DFT results

According to HSE06, N on C's site with added H near the interface of SiO2 on 4H-SiC(11-20) (2.4 Å into the 4H-SiC from interface 1) (remark: one site in one model; the passivant doesn't stay bonded at the defect; its depth differs with its charge; not checked against measurements) has a binding energy (positive if bound) relative to interstitial H 6.8 Å into the 4H-SiC (Fermi level at the VBM of 4H-SiC) of 0.57 eV.